monoclinic Ta-Mo compound Ta<sub>3</sub>Mo<sub>5</sub> in C2, No. 5 was studied in PET-OMAD-S (machine-learned potential) (remark: without LO-TO splitting), where its maximum zone-center phonon frequency (no LO-TO splitting) equals 261 cm^-1. Within r2SCAN meta-GGA, tetragonal Al<sub>2</sub>AsBi in I-42d, No. 122 is found to have a cell length a of 6.023 Å, a unit-cell parameter c of 11.95 Å, a density of 5.174 g cm⁻³ and an average nearest-neighbor distance ⟨d<sub>NN</sub>⟩ of 2.546 Å. Within DFT (PBEsol), cubic ordered Ge<sub>0.125</sub>Si<sub>0.875</sub>C in F-43m, No. 216 is found to have a C<sub>44</sub> of 235.6 GPa, an isotropic Poisson ratio (VRH) of 0.173, a Vickers hardness H<sub>V</sub> from an empirical formula of 27.42 GPa, a v<sub>L</sub> (polycrystal) of 11.29 km/s, an aggregate shear-wave velocity V<sub>S</sub> of 7.105 km/s and a Debye temperature from elastic constants of 1062 K. orthorhombic BeCd<sub>2</sub>SeTe<sub>3</sub>Zn in Amm2, No. 38 was studied in PBEsol+D3(BJ), where its harmonic average of the effective mass of holes over crystal directions equals 0.184 mₑ. trigonal ZrW<sub>2</sub>O<sub>8</sub> (zirconium tungstate) in P-3m1, No. 164 was studied in HSE06+D3, where its calculated direct band gap equals 5.117 eV. In the lab, ZrW2O8 (P213) shows a band gap of 4.0 eV (powder). orthorhombic ordered Ga<sub>0.5</sub>Al<sub>0.5</sub>BN<sub>2</sub> in Amm2, No. 38 (+0.8% biaxial strain in the (001) plane) was studied in OFR2, where its volume equals 8.4 Å³ per atom. rhombohedral magnesium yttrium telluride (MgY<sub>2</sub>Te<sub>4</sub>) in R-3m, No. 166 was studied in BEEF-vdW, where its lowest ω<sub>opt</sub>(Γ) (< 0 if imaginary) equals 28.22 cm^-1. AgAuTe2 in P3m1 was studied in SevenNet-l3i5 (machine-learned potential), where its formation energy equals 0.07 eV per atom. Within MGGAC, hexagonal nickel zinc silicide (Ni<sub>3</sub>ZnSi<sub>2</sub>) in P6/mmm, No. 191 is found to have a calculated VBM–CBM gap of 0.00 eV. Within SCAN0, rhombohedral yttrium gallium selenide (YGaSe<sub>3</sub>) in R3m, No. 160 is found to have a calculated VBM–CBM gap of 2.02 eV. Within HSE06 hybrid DFT, orthorhombic ordered Sc<sub>0.75</sub>Ga<sub>0.25</sub>N in Pmmm, No. 47 (+2.4% biaxial strain in the (010) plane, other dimensions held) is found to have a calculated direct band gap of 1.622 eV. Within r²SCAN+rVV10, rhombohedral palladium platinum selenide (PdPt<sub>2</sub>Se<sub>6</sub>) in R-3, No. 148 is found to have a volume of 20.5 Å³ per atom. Within r2SCAN meta-GGA, monoclinic silver cadmium thorium telluride (Ag<sub>2</sub>CdThTe<sub>4</sub>) in P2/m, No. 10 is found to have an Ag-site bond length averaged over the 6 nearest neighbours of 3.081 Å. tetragonal ordered Zr<sub>0.5</sub>Ti<sub>0.5</sub>PdCuAl in P-4m2, No. 115 was studied in DFT (PBEsol), where its lowest ω<sub>opt</sub>(Γ) (< 0 if imaginary) equals 42.86 cm^-1, its phonon-limited basal-plane resistivity at 300 K equals 48.77 μΩ-cm, its ρ<sub>ph</sub>(300 K) along c equals 53.57 μΩ-cm, its electron-phonon mass enhancement parameter λ equals 0.447 and its electron mean free path at 300 K equals 3.992 nm. Within vdW-DF, trigonal barium strontium tantalum sulfide (Ba<sub>3</sub>SrTa<sub>2</sub>S<sub>9</sub>) in P-3m1, No. 164 is found to have a conduction-band effective mass of 0.36 mₑ. tetragonal Pd-Ni-Tl compound PdNi<sub>2</sub>Tl in P4/mmm, No. 123 was studied in DFT (PBEsol), where its v<sub>L</sub> (polycrystal) equals 4.314 km/s, its aggregate shear-wave velocity V<sub>S</sub> equals 2.037 km/s and its Debye temperature from elastic constants equals 282.6 K. rhombohedral ordered Cd<sub>0.8</sub>Hg<sub>0.2</sub>Se<sub>0.4</sub>Te<sub>0.6</sub> in R3m, No. 160 was studied in PET-MAD-S 1.6+D3(BJ) (machine-learned potential), where its volume equals 32.1 Å³ per atom. NiGe in P4/nmm was studied in DFT-LDA (remark: without LO-TO splitting), where its maximum zone-center phonon frequency (no LO-TO splitting) equals 290 cm^-1. Rh3Ru in Pm-3m (on the lattice of Rh3Co) was studied in DFT (PBEsol), where its DOS near E<sub>F</sub> (about ±0.2 eV) equals 1.095 states/eV per atom and its mean carrier speed at the Fermi energy equals 5.563 10⁵ m/s. Cu3O in P-31m was studied in MS-B86bl, where its DOS near E<sub>F</sub> (about ±0.4 eV) equals 0.267 states/eV per atom. Co4Al3Ge in P4/mmm (-3% biaxial strain in the (001) plane) was studied in r2SCAN meta-GGA (remark: doubtful), where its lowest ω<sub>opt</sub>(Γ) (< 0 if imaginary) equals 119.2 cm^-1. Within r²SCANh, Lu2Sc2S4Br3Cl in Fmm2 (remark: doubtful: it includes the strain energy of another functional's geometry) is found to have an E<sub>mix</sub> (ref. LuScS<sub>2</sub>Br<sub>2</sub> and LuScS<sub>2</sub>Cl<sub>2</sub>, both Pmm2) of 2.347 meV/atom. Within HSE06 hybrid DFT, CdSO4 in I-4 is found to have a calculated VBM–CBM gap of 5.50 eV. rhombohedral gold iridium sulfide (AuIrS<sub>2</sub>) in R-3m, No. 166 was studied in HSE06 hybrid DFT, where its calculated VBM–CBM gap equals 2.11 eV.